Ta<sub>2</sub>N (tantalum heminitride) (space group P-31m, no. 162), interstitial W atom (W<sub>i</sub>) | PBEsol on r²SCAN geometries (remark: not checked against measurements) | E<sub>sol</sub>(W) vs. bulk W 7.92 eV
4H-SiC (space group P63mc), P on C's site next to Si on C's site, 4H polytype, charge +1, Cs symmetry, local vibrational mode: the 3rd highest of 3, mainly a stretch of Si-Si, in a phonon gap | r2SCAN meta-GGA | mode kinetic energy fraction on the defect Si 0.38 | modal kinetic energy fraction (one Si at 2.15 Å from the defect Si) 0.31 | modal kinetic energy fraction (one Si at 2.14 Å from the defect Si) 0.09 | polar angle θ of the displacement relative to c (defect Si) 45 degrees
reaction Zr(N(CH3)2)3(Cp)* + H* → Zr(N(CH3)2)3* + CpH* on Si-terminated ZrSi2(021) (axes c < a < b) | rev-vdW-DF2 (remark: this method missed its lab check; a much lower path may exist; only an estimate, as no saddle converged) | E<sub>a</sub> relative to separately adsorbed reactants 1.91 eV
wurtzite-phase Al<sub>0.67</sub>Sc<sub>0.33</sub>N (0001) layer between two grounded Ru (0001) contacts, 10 cation planes thick, ordered alloy with zigzag chains of the rarer cation, hcp Ru strained to fit the film, abrupt single-domain model, planes counted from the interface that the polarization points away from | r²SCAN+rVV10 (remark: not checked against measurements) | mean net Bader charge on the cations of cation layer 7 2.23 e | mean net Bader charge on the cations of cation layer 8 2.23 e | mean net Bader charge on the cations of cation layer 9 2.22 e | mean net Bader charge on the cations of cation layer 10 2.12 e
InGaZnO<sub>4</sub> (indium gallium zinc oxide), O knock-on, layered, Ga/Zn-ordered structure, axes b < a < c, bonded to 3 In and 1 Zn, 182-atom cell at 0 K, kicked along [-0.12 -1 0.98], 48° from pointing at a bonded neighbour, on a line that passes 0.6 Å from the Ga atom 4.5 Å ahead, one trajectory after a recoil of 15.7 eV | r²SCAN molecular dynamics (remark: may be off, as a trajectory didn't conserve energy well) | elapsed time t at peak PE 38.9 fs | distance of the primary knock-on atom (PKA) from its initial position when the potential energy is highest 3.09 Å | Ga–Ga distance of closest approach in the simulation cell 2.78 Å | Ga–In distance of closest approach in the simulation cell 3.23 Å | Ga–O distance of closest approach in the simulation cell 1.70 Å | Ga–Zn distance of closest approach in the simulation cell 2.90 Å
the reaction AlH3(N(CH3)3)* → AlH2(N(CH3)3)* + H* on Al-terminated RuAl(100) precovered with 13.0 F per nm², 1.07 nm² cell | RPBE//rev-vdW-DF2 (remark: the surface itself rearranges; the layer rearranges into a higher form than its reference, and a lower one may exist; no saddle, as the path falls straight to the products; the top lies below the separated reactants or products) | apparent activation energy along the proposed path, relative to the reactant in the gas phase -0.85 eV
amorphous HfOF2, reaction Hf* + 4 F* + 4 Ga(NMe2)3(g) → Hf vacancy + Hf(NMe2)4(g) + 4 GaF(NMe2)2(g) at a top Hf atom (originally bonded to 6 F), 1.39 nm² cell | ωB97M-V//r²SCAN+rVV10 (remark: r2SCAN+rVV10 missed its lab check on which materials etch; one site of one small amorphous model) | ΔE<sub>overall</sub> per atom removed 4.99 eV
In_Sc in ScSi(010) (Sc-terminated, top-plane site), axes c < a < b, In relaxes off the site | BEEF-vdW on rescaled rev-vdW-DF2 geometries (remark: the same calculation in rev-vdW-DF2 missed its lab check on pure metals; run without spin, though it may be magnetic) | formation energy of substitutional In at the Sc site relative to InH<sub>3</sub>(g) − 3/2 H<sub>2</sub>(g) and Sc(s) -0.29 eV | solute segregation energy (zero at the corresponding site 4.8 Å deep, negative where this site is more stable) -1.14 eV
surface-hydroxylated m-ZrO<sub>2</sub>(001) (7.5 OH_br/nm²), Si atom (in C3H9Si; bonded to 3 C, and to O of the surface) of the adsorbed product of the step O-H* + SiMe3(NMe2) → O-SiMe3* + HNMe2, coverage 0.93 per nm² | r²SCAN+rVV10 (remark: the product may have lower forms) | Si-C bond distance 1.87 Å | Si–O bond length to the surface 1.66 Å | z − z(top heavy atom of the adsorbate-free surface) 1.6 Å
InGaZnO<sub>4</sub>:Se (R3m, 11.1% substitution on the Ga site, [Se] = 1.4×10²¹ cm⁻³), crystal with Ga and Zn in separate layers, periodic array of neutral dopants, at the undoped r2SCAN lattice, site symmetry m, no spin-orbit coupling | TASK on r²SCAN geometries (remark: not checked against measurements; another form is close in energy, and other methods may prefer it; other states lie between the host-like edges) | computed shift in bandgap energy from the undoped to the doped crystal (host-like band edges) 0.349 eV
polar orthorhombic (Pca21) HfO<sub>2</sub> with Y on 12.5% of the cation sites and W on 6.25% of the cation sites, stress-free, one quasi-random Hf26Y4W2O64 cell | r²SCAN+rVV10 | theoretical density 9.814 g cm⁻³ | effective polar vibrational mode frequency 296 1/cm
amorphous oxide with a metal composition of In:Ga:Zn = 2:1:1, O atom (of a hydroxyl; neighbours Ga at 1.98 Å (which has 5 O), In at 2.32 Å (5 O), In at 2.34 Å (5 O); H at 0.986 Å; 0.99 Å from the defect) at interstitial H (charge +1; as a hydroxyl; nearest metals Ga at 2.4 Å, In at 2.7 Å, In at 2.8 Å, Ga at 2.9 Å and Zn at 3.0 Å) | LAK with a full core hole on r²SCAN geometries (remark: such values missed their lab check; a learned potential made the glass) | O K-edge absorption onset shift relative to the same atom without the defect 1.79 eV | O K-edge XAS centroid shift vs. the same atom in the defect-free structure 0.83 eV